crystal & space group & case & functional & remark & formation enthalpy [eV] \\
\hline
Mo3WP6As2 & Cm & neutral W-on-As antisite defect (next to 3 Mo and 1 P), 36 atoms per supercell, pure elements as reference & r²SCAN+SOC & doubtful: it includes the strain energy of another functional's geometry & 3.7 \\
Ca2PtPdSn4 & Amm2 & neutral Pt vacancy, 32-atom cell, from the pure elements & revTPSS & doubtful: it includes the strain energy of another functional's geometry & 2.0 \\
Ga7InAs2Sb6 & P1 & neutral vacancy on the Ga sublattice (site 1 of 7), 32 atoms per supercell, pure elements as reference & PBEsol & doubtful & 2.0 \\
Mg7Sb & P-6m2 & neutral vacancy on the Mg sublattice (site 3 of 3), magnesium-rich, 48 atoms/cell & vdW-DF-cx & doubtful: it includes the strain energy of another functional's geometry & 0.6 \\
NiInAg2F8 & P2/m & neutral vacancy on the Ag sublattice, 24 atoms per supercell, pure elements as reference & rVV10 & - & 1.5 \\
CuNi3La & Imma & neutral vacancy on the Ni sublattice (6-fold site), 30 atoms per supercell, pure elements as reference & PBEsol & - & 1.0 \\
AlPt4La2Ge3 & P-4m2 & neutral vacancy on the La sublattice, 30 atoms per supercell, pure elements as reference & r²SCAN & - & 4.5 \\
AlLa3O & Pm-3m & neutral vacancy on the Al sublattice, 40 atoms per supercell, pure elements as reference & PBEsol & - & 2.7 \\